Relaxed structures from a DFT study of Ba on Zn's site in MgZn7Se8 (F-43m)

They can include metastable forms and reference structures, such as a clean host or a free molecule. Learned potentials proposed many of the starting structures, and made any amorphous part.

A periodic cell (BaMg4Se32Zn27, charge +1, net moment 1 μB), relaxed in HSE06:
64
Lattice="0 11.4043 0 -11.4043 0 0 0 0 11.4043" pbc="T T T"
Mg -5.723 5.705 -0.001
Zn -2.859 8.547 0.043
Zn -8.608 8.564 0.031
Se -1.32 4.235 1.315
Se -9.95 1.447 1.43
Se -4.25 1.364 1.361
Se -7.223 4.253 1.418
Se -7.154 10.005 1.399
Se -10.017 7.145 1.451
Se -4.271 7.147 1.476
Se -1.459 9.94 1.465
Zn -5.882 2.698 2.694
Zn -2.742 5.649 2.653
Zn -11.379 2.832 2.835
Zn -8.61 5.706 2.845
Zn -5.782 8.579 2.824
Zn -8.608 11.373 2.841
Zn -0.069 8.521 2.883
Zn -2.859 11.362 2.857
Se -3.935 3.747 3.74
Se -1.347 1.34 4.234
Se -7.217 1.419 4.246
Se -9.981 4.249 4.247
Se -7.256 7.212 4.191
Se -1.581 7.119 4.285
Se -4.272 9.928 4.256
Se -10.017 9.953 4.26
Ba -4.918 5.819 5.59
Zn -11.31 0.024 5.697
Mg -5.723 0.001 5.7
Zn -2.775 2.679 5.667
Zn -8.556 2.888 5.707
Mg -0.024 5.704 5.7
Zn -8.61 8.558 5.697
Zn -2.741 8.752 5.753
Se -9.987 1.489 7.122
Se -7.147 4.273 7.131
Se -1.58 4.291 7.113
Se -4.269 1.459 7.151
Se -9.98 7.157 7.155
Se -7.222 9.985 7.15
Se -1.32 10.09 7.169
Se -3.931 7.669 7.66
Zn -5.758 2.863 8.541
Zn -0.051 2.897 8.508
Zn -8.556 5.697 8.516
Zn -8.603 0.046 8.55
Zn -2.85 0.037 8.553
Zn -11.377 8.569 8.572
Zn -2.774 5.738 8.726
Zn -5.881 8.711 8.707
Se -1.45 1.481 9.925
Se -9.987 4.282 9.916
Se -4.269 4.254 9.944
Se -7.147 1.437 9.966
Se -7.216 7.159 9.985
Se -9.95 9.975 9.957
Se -4.249 10.043 10.041
Se -1.346 7.171 10.064
Zn -5.769 0.018 11.386
Mg -0.024 0.006 11.398
Zn -8.604 2.852 11.357
Zn -2.851 2.853 11.367
Zn -11.311 5.707 11.38

A periodic cell (BaMg4Se32Zn27, charge +2), relaxed in DD-RSH-CAM with forces of up to 0.27 eV/Å left:
64
Lattice="0 11.4043 0 -11.4043 0 0 0 0 11.4043" pbc="T T T"
Mg -11.383 0.023 0.014
Zn -8.564 2.88 0.037
Mg -5.611 5.711 0.016
Zn -2.871 8.537 0.032
Se -10.101 7.217 1.264
Se -4.221 1.382 1.377
Se -1.493 10.019 1.416
Se -7.144 10.061 1.403
Se -9.951 1.486 1.484
Se -7.159 4.345 1.496
Se -1.451 4.284 1.469
Se -4.272 7.19 1.528
Zn -6.176 2.295 2.298
Zn -11.257 8.804 2.728
Zn -8.792 5.928 2.78
Zn -2.526 6.045 2.753
Zn -5.767 8.645 2.841
Zn -8.572 0.031 2.878
Zn -11.381 2.884 2.888
Zn -2.857 11.378 2.918
Se -7.378 7.386 4.138
Se -1.113 7.368 4.179
Se -7.17 1.495 4.342
Se -1.453 1.47 4.283
Se -9.887 4.267 4.266
Se -4.25 9.917 4.275
Se -9.989 10.127 4.317
Ba -6.299 4.698 4.692
Se -3.284 4.807 4.808
Zn -2.761 8.463 5.572
Mg -5.609 0.027 5.705
Mg -11.378 5.712 5.697
Zn -0.152 11.358 5.715
Zn -8.681 8.628 5.751
Zn -8.795 2.775 5.932
Zn -2.519 2.755 6.049
Se -4.011 6.408 6.405
Se -1.545 9.916 7.136
Se -7.148 10.008 7.106
Se -10.104 1.261 7.222
Se -4.265 1.529 7.19
Se -9.997 7.199 7.197
Se -7.379 4.124 7.393
Se -1.104 4.192 7.359
Zn -2.872 0.025 8.536
Zn -2.758 5.574 8.46
Zn -8.681 5.745 8.622
Zn -0.057 8.575 8.581
Zn -8.543 11.391 8.596
Zn -5.761 2.833 8.653
Zn -11.257 2.733 8.803
Zn -6.039 8.824 8.826
Se -4.244 4.278 9.915
Se -1.546 7.135 9.921
Se -4.254 9.946 9.946
Se -1.499 1.421 10.013
Se -7.158 7.107 10.004
Se -9.971 9.955 9.955
Se -7.145 1.402 10.062
Se -9.983 4.315 10.127
Zn -2.857 2.92 11.381
Zn -0.148 5.714 11.36
Zn -8.546 8.596 11.396
Zn -5.663 11.358 11.361

A periodic cell (BaMg4Se32Zn27), relaxed in DD-RSH-CAM with forces of up to 0.12 eV/Å left:
64
Lattice="0 11.4043 0 -11.4043 0 0 0 0 11.4043" pbc="T T T"
Zn -2.855 2.813 0.003
Mg -5.71 5.697 0.017
Zn -2.877 8.53 0.049
Zn -8.594 8.551 0.004
Mg -0.013 11.394 0.012
Se -1.327 4.228 1.327
Se -7.179 10.076 1.329
Se -9.957 1.449 1.431
Se -4.264 1.35 1.386
Se -10.054 7.143 1.389
Se -7.161 4.247 1.468
Se -4.283 7.123 1.52
Se -1.464 9.943 1.462
Zn -2.731 5.613 2.73
Zn -5.793 8.672 2.733
Zn -5.744 2.722 2.771
Zn -8.684 5.664 2.773
Zn -0.004 2.812 2.854
Zn -0.051 8.531 2.875
Zn -8.593 11.402 2.854
Zn -2.876 11.356 2.875
Se -3.944 3.863 3.942
Se -7.539 7.457 3.949
Se -7.174 1.42 4.262
Se -1.387 1.35 4.262
Se -9.988 4.232 4.262
Se -1.521 7.123 4.282
Se -4.283 9.886 4.282
Se -10.054 10.017 4.262
Ba -5.28 6.109 5.287
Zn -11.347 0.057 5.719
Zn -2.773 2.722 5.741
Zn -8.524 2.882 5.717
Mg -0.018 5.697 5.709
Zn -8.683 8.633 5.742
Mg -5.71 11.389 5.709
Zn -2.733 8.674 5.792
Se -9.942 1.466 7.137
Se -7.106 4.3 7.105
Se -4.264 1.42 7.173
Se -1.471 4.247 7.159
Se -9.988 7.143 7.173
Se -7.161 9.939 7.159
Se -1.328 10.077 7.177
Se -3.948 7.459 7.538
Zn -5.719 2.882 8.524
Zn -8.524 5.689 8.522
Zn -8.556 0.009 8.554
Zn -11.4 2.853 8.553
Zn -0.005 8.551 8.593
Zn -2.855 11.402 8.592
Zn -2.775 5.664 8.683
Zn -5.744 8.633 8.681
Se -7.138 1.465 9.941
Se -9.941 4.269 9.938
Se -1.433 1.449 9.956
Se -4.264 4.232 9.986
Se -7.174 7.144 9.986
Se -9.957 9.974 9.956
Se -1.389 7.143 10.055
Se -4.264 10.018 10.053
Zn -5.722 0.057 11.347
Zn -11.347 5.687 11.347
Zn -8.556 2.852 11.397

A periodic cell (BaMg4Se32Zn27, charge +1, net moment 1 μB), relaxed in DD-RSH-CAM with forces of up to 0.17 eV/Å left:
64
Lattice="0 11.4043 0 -11.4043 0 0 0 0 11.4043" pbc="T T T"
Mg -5.728 5.706 0
Zn -2.861 8.548 0.041
Zn -8.612 8.564 0.036
Se -1.313 4.236 1.305
Se -9.952 1.439 1.423
Se -4.254 1.364 1.36
Se -7.224 4.262 1.41
Se -7.153 9.999 1.405
Se -10.011 7.143 1.468
Se -4.282 7.143 1.468
Se -1.456 9.945 1.459
Zn -2.742 5.649 2.64
Zn -5.906 2.687 2.684
Zn -11.379 2.83 2.832
Zn -5.786 8.57 2.833
Zn -8.612 11.368 2.841
Zn -8.596 5.705 2.861
Zn -0.077 8.518 2.886
Zn -2.862 11.364 2.856
Se -3.947 3.736 3.728
Se -1.342 1.333 4.234
Se -7.217 7.176 4.227
Se -7.221 1.411 4.255
Se -9.989 4.254 4.254
Se -1.593 7.11 4.295
Se -10.011 9.936 4.262
Se -4.282 9.935 4.261
Ba -4.879 5.805 5.593
Zn -11.29 0.027 5.695
Mg -5.728 0 5.698
Zn -2.777 2.666 5.665
Zn -8.543 2.904 5.708
Mg -0.029 5.705 5.699
Zn -8.596 8.542 5.698
Zn -2.739 8.767 5.754
Se -9.981 1.505 7.123
Se -4.282 1.451 7.146
Se -7.108 4.306 7.098
Se -1.598 4.304 7.101
Se -9.989 7.15 7.149
Se -7.223 9.993 7.142
Se -1.312 10.101 7.169
Se -3.943 7.681 7.671
Zn -8.606 0.053 8.55
Zn -5.765 2.869 8.535
Zn -0.064 2.903 8.501
Zn -8.542 5.695 8.5
Zn -2.854 0.037 8.553
Zn -11.378 8.572 8.573
Zn -2.775 5.74 8.74
Zn -5.905 8.722 8.719
Se -1.447 1.476 9.928
Se -9.981 4.281 9.899
Se -7.146 1.441 9.962
Se -4.282 4.259 9.952
Se -7.221 7.15 9.993
Se -9.952 9.982 9.964
Se -4.254 10.046 10.043
Se -1.339 7.171 10.073
Zn -5.776 0.017 11.389
Mg -0.024 0.007 11.397
Zn -8.607 2.854 11.351
Zn -2.854 2.852 11.367
Zn -11.29 5.708 11.379
